DFT results

rev-vdW-DF2//r2SCAN+rVV10 gives the reaction [C2H3O2]* + MoO2Cl2 → Cl* + [C2H3O2]MoO2Cl* at a full inhibitor layer of acetic acid (bound by AcOH + OH* → C2H3O2* + H2O; 5.4 per nm²), less one molecule per cell, on amorphous Al2O3 surface with an OH density of 7.2 nm⁻² (1.11 nm² of surface per supercell) (remark: not checked against measurements; one patch of a glass that a learned potential made; the reference layer relaxed to a lower form; the slab has a lower form) a transition-state energy relative to the separated reactants of 0.47 eV, an activation barrier from the adsorbed state of 1.36 eV and a reaction energy to the adsorbed products, relative to the separated reactants of 0.08 eV.
ωB97M-V//r2SCAN+rVV10 predicts that the reaction O-[C4H12NSi]* + Hf(NMe2)4 → O-Hf(NMe2)3* + [C4H12NSi]NMe2 (Hf(NMe2)4 = tetrakis(dimethylamido)hafnium) at a full inhibitor layer of bis(dimethylamino)dimethylsilane (bound by SiMe2(NMe2)2 + H* → SiC4H12N* + C2H7N; 2.0 per nm²), less one molecule per cell, on β-Si3N4(0001) with surface group densities of 6.0 nm⁻² (OH) and 6.0 nm⁻² (NH) (1.50 nm² of surface per supercell) (remark: not checked against measurements; a structure isn't fully relaxed; from a constrained structure, not a true saddle; the slab has a lower form; the true top may be higher) has a transition-state energy relative to the separated reactants of 0.66 eV and an activation barrier from the adsorbed state of 1.86 eV.
r2SCAN+rVV10 gives the reaction O-H* + Ru(dmbd)(CO)3 → O-Ru(CO)3(dmbd·H)* (Ru(dmbd)(CO)3 = tricarbonyl(2,3-dimethylbutadiene)ruthenium) at a full inhibitor layer of (dimethylamino)trimethylsilane (bound by SiMe3(NMe2) + H* → SiC3H9* + C2H7N; 0.7 per nm²) on SiOCH, modeled as methylated amorphous SiO2 with 2.8 Si-CH3 and 1.4 OH per nm² (1.45 nm² of surface per supercell) (remark: not checked against measurements; an unconfirmed saddle; one patch of a glass that a learned potential made; the slab may have a lower form) a transition-state energy relative to the separated reactants of 1.30 eV, an activation barrier from the adsorbed state of 1.91 eV and an inhibitor-induced shift in transition-state energy (inhibited minus uninhibited surface, each at its best site) of 0.77 eV.
r2SCAN on r2SCAN+rVV10 geometries gives the reaction B-C + HF → B-F + H-C of one molecule with one B-C bond in amorphous SiBCN (hydrogen content 8 at.%, cell composition Si28B24N54C8H10) (one site chosen for a low TS energy: bond length 1.55 Å, B under attack bound to 2 N and 1 C, departing C bound to 3 B and 1 Si at 93°, 99° and 105° from the bond) (remark: barely checked against measurements; the glass is a bond-switching model; this glass's gap and easiest reactions may be those of defects; probably about 0.2 eV too low, to judge by coupled cluster on molecules) an energy of the transition state with respect to the separated reactants (free molecule and glass) of 1.19 eV and an activation energy relative to the molecule's lowest-energy state next to the bond of 1.89 eV.
RPBE//r2SCAN+rVV10 predicts that the reaction Ru(acac)2(CO)2 → Ru(acac)(CO)2* + acac* (Ru(acac)2(CO)2 = bis(acetylacetonato)dicarbonylruthenium) on bare W(110) (1.48 nm² cell) (remark: r2SCAN+rVV10 missed its lab check on barriers; crowded by its periodic images; the saddle covers only part of the step) has a transition-state energy relative to the separated reactants of -1.34 eV.
r2SCAN+rVV10 predicts that the reaction [CHO2]* + Hf(NMe2)4 → NMe2* + [CHO2]Hf(NMe2)3* (Hf(NMe2)4 = tetrakis(dimethylamido)hafnium) at a full inhibitor layer of HCOOH (bound by HCOOH → CHO2* + ½ H2; 7.6 per nm²) on bare (0001) face of ruthenium (1.57 nm² of surface per supercell) (remark: not checked against measurements; an inhibitor lifts off the surface, over an unknown barrier; includes a rearrangement of the surface) has a transition-state energy relative to the separated reactants of 1.34 eV and an activation barrier from the adsorbed state of 2.32 eV.
r2SCAN+rVV10 predicts that the reaction SiCl4(g) → SiCl3* + Cl* (dissociative adsorption) at two neighbouring atoms of a step's edge (bare Si and bare Si) on otherwise hydrogen-covered (000-1) face of 4H-SiC with bilayer steps (slab model with a 2.62 nm² lateral cell) (remark: this method missed its lab check on barriers; a spin crossing wasn't calculated; a structure isn't fully relaxed; its electronic state is in doubt) has a transition-state energy relative to the separated reactants of 0.09 eV.
r2SCAN+rVV10 gives the reaction [C5H9O2]* + MoO2Cl2 → Cl* + [C5H9O2]MoO2Cl* at a full inhibitor layer of pivalic acid (bound by tBuCOOH → C5H9O2* + ½ H2; 3.9 per nm²), less one molecule per cell, on clean (100)-oriented TiN surface (1.78 nm² of surface per supercell) (remark: not checked against measurements; a higher saddle may lie on the way; an unconfirmed saddle; other bonds change too) a transition-state energy relative to the separated reactants of 1.27 eV.
r2SCAN+rVV10 predicts that the reaction HfCl4 → HfCl3* + Cl* at a full inhibitor layer of butanethiol (bound by BuSH + OH* → C4H9S* + H2O; 5.6 per nm²), less one molecule per cell, on Cu2O(100) with 5.6 bridging OH per 100 Å² (model for the native oxide on copper) (1.43 nm² of surface per supercell) (remark: not checked against measurements; from a constrained structure, not a true saddle; the top may be a constrained point on the way into the layer) has a transition-state energy relative to the separated reactants of 0.42 eV and an inhibitor-induced shift in transition-state energy (inhibited minus uninhibited surface, each at its best site) of 1.65 eV.
rev-vdW-DF2//r2SCAN+rVV10 predicts that the reaction O-H* + RuO4 → O-RuO3(OH)* on model Ru native oxide: disordered RuO2 overlayer on Ru(0001), 3.8 OH per nm² (1.57 nm² of surface per supercell) (remark: r2SCAN+rVV10 missed its lab check on barriers; its electronic state is in doubt; one patch of a glass that a learned potential made) has a transition-state energy relative to the separated reactants of -1.02 eV.
rev-vdW-DF2//r2SCAN+rVV10 gives the reaction MoO2Cl2 → MoO2Cl* + Cl* at a full inhibitor layer of pyrrole (bound by pyrrole → C4H4N* + ½ H2; 4.6 per nm²) on bare (110) face of molybdenum (1.54 nm² of surface per supercell) (remark: not checked against measurements; the inhibitors move aside, over an unknown barrier; the top may be a constrained point on the way into the layer) a transition-state energy relative to the separated reactants of -0.42 eV.
RPBE//r2SCAN+rVV10 gives the reaction Hf(NEtMe)4 → C12H31HfN4* + H* (by C-H scission, with further changes of bonds; Hf(NEtMe)4 = tetrakis(ethylmethylamido)hafnium) on bare C54-TiSi2(001) slab (1.57 nm² of surface per supercell) (remark: r2SCAN+rVV10 missed its lab check on barriers; other bonds change too; the slab has a lower form) a transition-state energy relative to the separated reactants of 1.45 eV.
HSE06-D3(BJ)//r2SCAN+rVV10 gives the reaction O-[C5H13O2Si]* + Hf(OtBu)4 → O-Hf(OtBu)3* + [C5H13O2Si]OtBu* (Hf(OtBu)4 = tetrakis(tert-butoxo)hafnium) at a full inhibitor layer of trimethoxy(propyl)silane (bound by Si(nPr)(OMe)3 + H* → SiC5H13O2* + CH4O; 2.5 per nm²), less one molecule per cell, on amorphous HfO2 with 6.7 OH per nm² (1.19 nm² cell) (remark: not checked against measurements; an unconfirmed saddle; one patch of a glass that a learned potential made) a transition-state energy relative to the separated reactants of 0.80 eV.
rev-vdW-DF2 on r2SCAN+rVV10 geometries gives the reaction Si-N + H2S → Si-SH + H-N of one molecule with one Si-N bond in a-SiCN:H (39 at.% H, Si36N22C28H54) (lowest identified by screening such bonds) (remark: barely checked against measurements; the glass is a bond-switching model; probably about 0.2 eV too low, to judge by coupled cluster on molecules; not counting bonds whose product is barely a minimum; the attacked bond doesn't fully break; a higher saddle may lie on the way) an energy of the transition state with respect to the separated reactants (free molecule and glass) of 0.11 eV.
ωB97M-V//r2SCAN+rVV10 gives the reaction Hf(NEtMe)4 → Hf(NEtMe)3* + NEtMe* (dissociative adsorption) on adsorbate-free monoclinic ZrO2(-111) (slab model with a 1.33 nm² lateral cell) (remark: r2SCAN+rVV10 missed its lab check on barriers; a lower path may exist; crowded by its periodic images) a transition-state energy relative to the separated reactants of -2.89 eV and a reverse activation energy of 0.34 eV.
PBE0-D3(BJ) on r2SCAN+rVV10 geometries gives the reaction Si-O + HCl → Si-Cl + H-O of one molecule with one Si-O bond in fluorosilicate glass (SiOF) with 7% F (modelled as Si36F8O68) (mean over 3 typical bonds) (remark: barely checked against measurements; the glass is a bond-switching model; probably about 0.2 eV too low, to judge by coupled cluster on molecules; at some sites the attacked bond doesn't fully break) an energy of the transition state with respect to the separated reactants (free molecule and glass) of 1.72 eV and an activation energy relative to the molecule's lowest-energy state next to the bond of 1.64 eV.
rev-vdW-DF2 on r2SCAN+rVV10 geometries predicts that the reaction Si-CH3 + H2 → Si-H + CH4 of one molecule with one Si-CH3 bond in low-k organosilicate glass (SiCOH) with a 1:1 CH3:Si ratio (Si22C22O33H66 supercell) (for one 1.85 Å Si–C bond selected for low product energy, attacked Si coordinated by 3 O and 1 C, leaving C by 3 H and 1 Si, at 110°, 110° and 113° to the breaking bond) (remark: barely checked against measurements; the glass is a bond-switching model; other bonds change too; probably about 0.2 eV too low, to judge by coupled cluster on molecules) has an energy of the transition state with respect to the separated reactants (free molecule and glass) of 3.09 eV and an activation energy relative to the molecule's lowest-energy state next to the bond of 3.01 eV.
rev-vdW-DF2 on r2SCAN+rVV10 geometries predicts that the reaction Hf-O + H2O → Hf-OH + H-O of one molecule with one Hf-O bond in amorphous Hf2Si2O5N2 (lowest found in a search over such bonds) (remark: barely checked against measurements; a learned potential made the glass; probably about 0.2 eV too low, to judge by coupled cluster on molecules; the search is unsure in glasses with a metal; the attacked bond doesn't fully break) has an energy of the transition state with respect to the separated reactants (free molecule and glass) of -0.84 eV.
rev-vdW-DF2 on r2SCAN+rVV10 geometries gives the reaction Si-CH3 + H2O → Si-OH + CH4 of one molecule with one Si-CH3 bond in hydrogenated amorphous SiC with 42 atomic percent hydrogen (simulated as Si40C44H60) (at one 1.89 Å bond picked for a low product, with the attacked Si bonded to 3 C and 1 Si, and the leaving C to 3 H and 1 Si at angles of 107°, 107° and 119° to the bond) (remark: barely checked against measurements; the glass is a bond-switching model; probably about 0.2 eV too low, to judge by coupled cluster on molecules) an energy of the transition state with respect to the separated reactants (free molecule and glass) of 1.85 eV and an activation energy relative to the molecule's lowest-energy state next to the bond of 1.30 eV.
HSE06-D3(BJ)//r2SCAN+rVV10 predicts that the reaction O-H* + MoCl5 → O-MoCl4* + HCl at a full inhibitor layer of aniline (bound by aniline + OH* → C6H6N* + H2O; 2.7 per nm²) on Mo native oxide, modeled as a-MoO3 with 4.1 OH/nm² (1.46 nm² of surface per supercell) (remark: not checked against measurements; a higher saddle may lie on the way; a structure isn't fully relaxed; from a constrained structure, not a true saddle; one patch of a glass that a learned potential made) has a transition-state energy relative to the separated reactants of -0.52 eV, an activation barrier from the adsorbed state of 0.73 eV and an inhibitor-induced shift in transition-state energy (inhibited minus uninhibited surface, each at its best site) of -0.40 eV.
optB88-vdW//r2SCAN+rVV10 predicts that the reaction [C5H7O2]* + Hf(NEtMe)4 → NEtMe* + [C5H7O2]Hf(NEtMe)3* (Hf(NEtMe)4 = tetrakis(ethylmethylamido)hafnium) at a full inhibitor layer of acetylacetone (enol) (bound by Hacac → C5H7O2* + ½ H2; 2.7 per nm²), less one molecule per cell, on bare Cu(111) (1.48 nm² cell) (remark: not checked against measurements; from a constrained structure, not a true saddle) has a transition-state energy relative to the separated reactants of -1.26 eV and an activation barrier from the adsorbed state of 0.17 eV.
optB88-vdW//r2SCAN+rVV10 predicts that the reaction MoOF4 → MoF4* + O* on bare Co(0001) (0.84 nm² cell) (remark: r2SCAN+rVV10 missed its lab check on barriers; a higher saddle may lie on the way; a lower path may exist; a structure isn't fully relaxed) has a transition-state energy relative to the separated reactants of -0.50 eV.
ωB97M-V//r2SCAN+rVV10 gives the reaction HfI4 → HfI3* + I* on amorphous Ta2O5 surface with an OH density of 4.7 nm⁻² (1.27 nm² of surface per supercell) (remark: r2SCAN+rVV10 missed its lab check on barriers; a lower path may exist; one patch of a glass that a learned potential made; the saddle covers only part of the step; the slab has a lower form) a transition-state energy relative to the separated reactants of -2.01 eV.